Computed values

According to PBE, K2NbCl3Br3 (R3m, no. 160) has a density of states within about 0.2 eV of the Fermi energy of 0.920 states/eV per atom.
According to PBE, C15 Laves phase BaPd2 (remark: doubtful) has a density of states within about 0.2 eV of the Fermi energy of 0.245 states/eV per atom.
At the PBE level, half-Heusler HfPtGe shows an orientationally averaged effective hole mass (harmonic average) of 0.295 m0, a Voigt–Reuss–Hill shear modulus of 60.98 GPa, an E_VRH of 161.2 GPa, an elastic stiffness constant C11 of 207.7 GPa and an elastic stiffness constant C12 of 122.5 GPa.
At the PBEsol level, CrFeCuIn (P4mm) (at 4 GPa) (remark: not the ground state) shows a volume strain ε_V of -3.114 %.
At the PET-OMat-S (machine-learned potential) level, Ga2AlAsSb2 (P3m1) shows a V/N of 28.0 A^3/atom.
At the GFN1-xTB (tight binding) level, Sn3SiGe4 (Cm, no. 8) shows a V/N of 26.9 A^3/atom.
According to GFN1-xTB (tight binding), GeSi3 (R3m, no. 160) (under biaxial strain of -1.5% in the (0001) plane) has a V/N of 22.1 A^3/atom.
At the r²SCAN level, PZT 50/50 (Pb2ZrTiO6) (Pmm2, no. 25) shows a d_max from Zr to its first coordination shell of 2.332 Å.